Simulation summary

r2SCAN+rVV10 with HSE06 band edges predicts that KAgO(110) [I4/mmm] covered by Au(111) [Fm-3m], lattice match 2 (remark: this method failed a lab check: a barrier's change between two metals on one substrate) has a barrier height Φ_Bn of 1.74 eV and a barrier height Φ_Bp of 1.22 eV.
r2SCAN+rVV10 with HSE06 band edges gives the SrF2(111)–Na(110) interface a barrier height Φ_Bn of 1.64 eV.
r2SCAN+rVV10 with HSE06 band edges gives ThOS(001) [P4/nmm] covered by Ni3Sn4(001) [C2/m] (remark: this method failed a lab check: a barrier's change between two metals on one substrate) a barrier height Φ_Bn of -0.143 eV and a barrier height Φ_Bp of 1.99 eV.
r2SCAN+rVV10 with HSE06 band edges predicts that P6/mmm NbAu2(10-10) on P-3m1 Pr2O2S(01-11) (remark: this method failed a lab check: a barrier's change between two metals on one substrate; 4f levels left out) has a barrier height Φ_Bn of 0.699 eV and a barrier height Φ_Bp of 3.18 eV.
r2SCAN+rVV10 with HSE06 band edges predicts that Fd-3m LaRh2(111) on Fm-3m Li2S(111) (remark: this method failed a lab check: a barrier's change between two metals on one substrate) has a barrier height Φ_Bn of 0.771 eV and a barrier height Φ_Bp of 3.55 eV.
r2SCAN+rVV10 with HSE06 band edges gives P63/mmc C(0001) on P-4m2 InGaAs2(100) [zincblende (110)] (remark: this method failed a lab check: a barrier's change between two metals on one substrate) a barrier height Φ_Bn of 0.0644 eV and a barrier height Φ_Bp of 0.495 eV.
r2SCAN+rVV10 with HSE06 band edges gives As2Te3(201) [C2/m] covered by ZrSi2(010) [Cmcm] (remark: this method failed a lab check: a barrier's change between two metals on one substrate) a barrier height Φ_Bn of 0.296 eV and a barrier height Φ_Bp of 0.369 eV.
r2SCAN+rVV10 with HSE06 band edges predicts that monolayer GeSe on Ir(111) (remark: this method failed a lab check: a barrier's change between two contacts, against spectra) has a barrier height Φ_Bn of 0.933 eV and a barrier height Φ_Bp of 0.938 eV.
r2SCAN+rVV10 with HSE06 band edges gives a Pt(111) contact to TiS3 monolayer (remark: this method failed a lab check: a barrier's change between two contacts, against spectra) a barrier height Φ_Bn of 0.211 eV and a barrier height Φ_Bp of 0.904 eV.
r2SCAN with HSE06 band edges predicts that Cd2SeTe(001) contacted by Y3Si5 (remark: this method failed a lab check: a barrier's change between two contacts on one III–V crystal; this method failed a lab check: a barrier's change between two nitrides or other such compounds on Si or Ge) has a barrier height Φ_Bn of -0.233 eV and a barrier height Φ_Bp of 1.33 eV.
r2SCAN+rVV10 with HSE06 band edges gives a Pt3Sn(111) contact to WSSe monolayer (S side down) (remark: this method failed a lab check: a barrier's change between two contacts, against spectra) a barrier height Φ_Bn of 0.819 eV and a barrier height Φ_Bp of 1.11 eV.
r2SCAN+rVV10 with HSE06 band edges predicts that KErTe2(0001) [R-3m] covered by ZrPtGe(001) [Pnma] (remark: this method failed a lab check: a barrier's change between two metals on one substrate; 4f levels left out) has a barrier height Φ_Bn of 1.82 eV and a barrier height Φ_Bp of -0.176 eV.
r2SCAN+rVV10 with HSE06 band edges predicts that an Ir(100) contact to MoSe2 monolayer (remark: this method failed a lab check: a barrier's change between two contacts, against spectra) has a barrier height Φ_Bn of 0.938 eV and a barrier height Φ_Bp of 0.867 eV.
r2SCAN+rVV10 with HSE06 band edges predicts that the Na2O(111)–Pd(111) interface has a barrier height Φ_Bn of 2.54 eV.
r2SCAN+rVV10 with HSE06 band edges gives Ba2ZrO4(001) [I4/mmm] covered by Ag(100) [Fm-3m] (remark: this method failed a lab check: a barrier's change between two metals on one substrate) a barrier height Φ_Bn of 2.01 eV and a barrier height Φ_Bp of 2.60 eV.
r2SCAN+rVV10 with HSE06 band edges gives the corundum-type Al2O3(01−12)–Ir(001) interface a barrier height Φ_Bn of 4.53 eV.
r2SCAN+rVV10 with HSE06 band edges gives R-3m HgIn(10-14) on R-3m RbTbSe2(11-20), fit 2 (remark: this method failed a lab check: a barrier's change between two metals on one substrate; 4f levels left out) a barrier height Φ_Bn of 0.664 eV and a barrier height Φ_Bp of 1.87 eV.
r2SCAN+rVV10 with HSE06 band edges predicts that Cu2SiS3(010) [Cc] covered by NbN(10-10) [P-6m2] (remark: this method failed a lab check: a barrier's change between two metals on one substrate) has a barrier height Φ_Bn of 1.66 eV and a barrier height Φ_Bp of 0.845 eV.
r2SCAN+rVV10 with HSE06 band edges gives LaScO3(100) [Pnma] covered by LaZn5(10-10) [P6/mmm] (remark: this method failed a lab check: a barrier's change between two metals on one substrate) a barrier height Φ_Bn of 2.14 eV and a barrier height Φ_Bp of 3.70 eV.
r2SCAN+rVV10 with HSE06 band edges gives Sc2O3(110) [Ia-3] covered by Pt(110) [Fm-3m] (remark: this method failed a lab check: a barrier's change between two metals on one substrate) a barrier height Φ_Bn of 2.60 eV and a barrier height Φ_Bp of 3.09 eV.
r2SCAN+rVV10 with HSE06 band edges predicts that CdTe(110) [F-43m] covered by As(0001) [R-3m] (remark: this method failed a lab check: a barrier's change between two metals on one substrate) has a barrier height Φ_Bn of 0.253 eV and a barrier height Φ_Bp of 1.04 eV.
r2SCAN+rVV10 with HSE06 band edges predicts that PbZrO3(001) [Pbam] covered by Al(110) [Fm-3m] (remark: this method failed a lab check: a barrier's change between two metals on one substrate) has a barrier height Φ_Bn of 0.166 eV and a barrier height Φ_Bp of 3.37 eV.
r2SCAN+rVV10 with HSE06 band edges predicts that NaHF2(01-12) [R-3m] covered by MoSi2(001) [I4/mmm] (remark: this method failed a lab check: a barrier's change between two metals on one substrate) has a barrier height Φ_Bn of 2.64 eV and a barrier height Φ_Bp of 6.77 eV.
r2SCAN+rVV10 with HSE06 band edges predicts that Te(10-10) [P3_121] covered by Pb(110) [Fm-3m] (remark: this method failed a lab check: a barrier's change between two metals on one substrate) has a barrier height Φ_Bn of 0.280 eV and a barrier height Φ_Bp of 0.132 eV.
r2SCAN+rVV10 with HSE06 band edges predicts that P63/mmc Mg(0001) on P-4m2 InGaSb2(100) [zincblende (110)] (remark: this method failed a lab check: a barrier's change between two metals on one substrate) has a barrier height Φ_Bn of -0.106 eV and a barrier height Φ_Bp of 0.218 eV.
r2SCAN+rVV10 with HSE06 band edges gives the YF3(010)–Bi(0001) interface a barrier height Φ_Bn of 3.58 eV.
r2SCAN with HSE06 band edges predicts that CdS(000-1) contacted by Pd (remark: this method failed a lab check: a barrier's change between two contacts on one III–V crystal; this method failed a lab check: a barrier's change between two nitrides or other such compounds on Si or Ge) has a barrier height Φ_Bn of 0.355 eV and a barrier height Φ_Bp of 1.81 eV. Measurements on Pd on CdS find a Schottky barrier for electrons of 0.61 eV (300 K, n-type, chemically prepared surface, current-voltage).
r2SCAN+rVV10 with HSE06 band edges gives Pm-3m VTc(100) on Cc Ga2Se3(010) (remark: this method failed a lab check: a barrier's change between two metals on one substrate) a barrier height Φ_Bn of 0.709 eV and a barrier height Φ_Bp of 1.35 eV.
r2SCAN+rVV10 with HSE06 band edges gives a ZrSiSe contact to MoSi2N4 monolayer (remark: this method failed a lab check: a barrier's change between two contacts, against spectra) a barrier height Φ_Bn of 1.33 eV and a barrier height Φ_Bp of 1.05 eV.
r2SCAN+rVV10 with HSE06 band edges gives CaGeN2(110) [I-42d] covered by YB4(100) [P4/mbm] (remark: this method failed a lab check: a barrier's change between two metals on one substrate) a barrier height Φ_Bn of 2.50 eV and a barrier height Φ_Bp of 1.51 eV.
r2SCAN+rVV10 with HSE06 band edges gives Ga2O3(01-12) [R-3c] covered by Gd2BiO2(101) [I4/mmm] (remark: this method failed a lab check: a barrier's change between two metals on one substrate; 4f levels left out) a barrier height Φ_Bn of 1.01 eV and a barrier height Φ_Bp of 3.62 eV.
r2SCAN+rVV10 with HSE06 band edges predicts that a Bi(01-12) contact to SnSe monolayer (remark: this method failed a lab check: a barrier's change between two contacts, against spectra) has a barrier height Φ_Bn of 0.806 eV and a barrier height Φ_Bp of 0.739 eV.